First-principles data

Compound, Symmetry, Case, Functional, Result
Nb2AuC, R-3m, "neutral Nb vacancy, 28-atom cell", HSE06, DOS near EF (about ±0.4 eV) 0.368 states/eV per atom
Rh₃CuGa₄, "C2/m, #12", "Co-on-Rh substitution (Co_Rh) (12-fold site), site fraction 1/12", r2SCAN+rVV10, DOS near EF (about ±0.4 eV) 0.311 states/eV per atom
Nb₃Si₂, "P4/mbm, #127", "Mn-on-Si substitution (Mn_Si), site fraction 1/12", r2SCAN+rVV10, DOS near EF (about ±0.4 eV) 0.516 states/eV per atom; DOS spin polarization near EF -11.05 %; total spin moment ms of the cell 2.442 Bohr magnetons; maximum spin magnetic moment on a single atom 2.961 Bohr magnetons
HfZrTi₂N₄, "P4/mmm, #123", "Ge-on-Ti substitution (Ge_Ti), site fraction 1/8", SCAN+rVV10, DOS near EF (about ±0.4 eV) 0.391 states/eV per atom
tantalum disulfide, "R-3m, #166", "Na-on-Ta substitution (Na_Ta), site fraction 1/8", HSE06+D3(BJ), DOS near EF (about ±0.4 eV) 0.266 states/eV per atom
Sc₃Pd₂Ga₄, "P-6, #174", -, r²SCAN, DOS near EF (about ±0.4 eV) 0.359 states/eV per atom
TiNbWAl₉, "Cm, #8", "neutral missing Al atom (V_Al) (next to 8 Al, 3 Nb and 1 Ti), supercell size: 36 atoms", PBEsol, DOS near EF (about ±0.4 eV) 0.353 states/eV per atom
MnFe₂Pt₂Ni₅, "C2/m, #12", -, r²SCAN, DOS near EF (about ±0.4 eV) 0.581 states/eV per atom; DOS spin polarization near EF -46.53 %; maximum spin magnetic moment on a single atom 3.655 Bohr magnetons